Calculated properties

gaseous Ru(NMe2)2, name: bis(dimethylamido)ruthenium / binary-encounter-Bethe (BEB) theory on Hartree-Fock orbitals with an ωB97M-V threshold (remark: not checked against measurements; Hartree-Fock's electronic state may differ from DFT's) / electron-impact total ionization cross section (TICS) at 8 eV 0.202 Å² / electron-impact total ionization cross section (TICS) at 10 eV 0.733 Å² / electron-impact total ionization cross section (TICS) at 12 eV 1.77 Å² / electron-impact total ionization cross section (TICS) at 15 eV 3.76 Å² / electron-impact total ionization cross section (TICS) at 20 eV 8.21 Å² / electron-impact total ionization cross section (TICS) at 30 eV 14.8 Å²
bixbyite In₂O₃, N-Ge pair (N_O–Ge_In), charge +1, spin 1/2, on the In site with 6 O at a mean 2.18 Å, about C1 symmetry, nucleus: In with 5 O at 2.10 to 2.26 Å and 1 N at 2.50 Å, 2.5 Å from the atom with the most spin / DD-PBE0 on HSE06 geometries (remark: this charge is never the stable one) / NQCC of ¹¹⁵In -180 MHz / net spin within the atom's Voronoi cell 0.012 electrons
α-cristobalite SiO2(101) with 2.4 OSiMe3 and 2.4 OH per nm², C atom (in C5H8O2; bonded to O and 2 C, and to C of the surface) of reacted acetylacetone (enol) (turned into C6H11O2 (with CH3 from the slab, on Si)), coverage 0.61 per nm² / PBEsol ΔSCF on r²SCAN+rVV10 geometries (remark: its lab check passed, but had no case like this; one of several forms of this termination; other products may be lower) / C 1s binding energy (referenced to the vacuum level of the adsorbate-free surface, calibrated to one measured line) 291.51 eV
transition state for diffusion of H into the stepped Mo(321) surface, the most weakly bound atom of an adsorbed layer of 10.8 H atoms/nm² (6 per cell), with the others left on the surface, between its most stable site up to 2.15 Å deep and that 2.15 to 4.3 Å deep / rev-vdW-DF2 / vertical position of H above the clean surface's outermost atoms -1.84 angstrom / distance between H and the closest Mo atom 1.78 angstrom / distance between H and its nearest H neighbour in the adsorbed layer 3.11 angstrom / q_Bader(H) -0.46 e
gas-phase ion-pair formation e⁻ + AsH2Me → AsHMe⁺ + H⁻ + e⁻ / ωB97M-V//ωB97X-D3(BJ) (remark: not checked against measurements) / thermochemical threshold Eth(0 K) 10.73 eV
the gas-phase dissociative electron attachment e⁻ + tBuI → CH3CICH3 + CH3⁻, parent molecule: tert-butyl iodide / CCSD(T)//ωB97X-D3(BJ) (remark: not checked against measurements) / thermochemical threshold Eth(0 K) 3.66 eV
gas-phase dissociative ionization e⁻ + GaF3(PMe3) → GaF3⁺ + PMe3 + 2 e⁻ / PBE0-D3(BJ)//ωB97X-D3(BJ) (remark: not checked against measurements) / thermochemical threshold Eth(0 K) 15.42 eV
La-doped monoclinic Hf₀.₅Zr₀.₅O₂ (P21/c) with 6.25% of cation sites doped, charge-compensating O vacancies on 1.56% of O sites and uncompensated O vacancies on a further 1.56%, stress-free, one quasi-random Hf15Zr15La2O62 cell / r²SCAN+rVV10 / average Bader charge of La 2.04 e / average Bader charge of Hf 2.69 e / average Bader charge of Zr 2.64 e / average Bader charge of O -1.35 e
hexagonal La2O3 (P-3m1), Mn on La's site, net spin 1 μB at charge +3 and 2 μB at charge +2 / r²SCAN (remark: the spin is unsure; may be a broken-symmetry spin state; one charge would lose its carrier to a band; the host itself traps this carrier about as well; this method missed its lab check) / transition level ε(2+/3+) measured from the VBM -0.09 eV / transition level ε(2+/3+) measured down from the CBM 4.32 eV
the reaction HCl* + O* → OH* + Cl* on Si-terminated tetragonal WSi2(112) / harmonic transition-state theory on RPBE//rev-vdW-DF2 (remark: the surface itself rearranges) / log10 of the reverse rate coefficient in s⁻¹ per surface site at 300 °C, for unit coverages of the reacting species -4.4
amorphous WO₃ with 4.1 OH/nm² (model of the native oxide on W), reaction O-H* + MoCl5 → O-MoCl4* + HCl at a full inhibitor layer of butylphosphonic acid (bound by BuPO3H2 + OH* → PC4H10O3* + H2O; 1.4 per nm²), less one molecule per cell,, 1.46 nm² cell, gas at 10 Pa / transition-state theory on r²SCAN+rVV10 (remark: not checked against measurements; one patch of a glass that a learned potential made; with estimated vibrations) / log10 of the attempt frequency for reaction from the adsorbed state in s⁻¹ at 400 °C 13.2 / log10 of the first-order rate constant for reaction of the adsorbed species, in s⁻¹, at 400 °C 8.3
sinoite (Si₂N₂O), Ti substitutional on Si (Ti_Si), charge -2, spin 1, about C1 symmetry, nucleus: N with 2 Si at 1.64 Å and 1 Ti at 2.08 Å, 2.08 Å from the atom with the most spin / DD-PBE0 on HSE06 geometries (remark: this charge is never the stable one; the ground state is unsure) / isotropic part of the nitrogen-14 hyperfine tensor -4.21 MHz / dipolar hyperfine coupling T of ¹⁴N (A∥ = A_iso + 2T) 0.23 MHz / ¹⁴N nuclear quadrupole coupling constant 1.31 MHz / net spin within the atom's Voronoi cell 0.051 electrons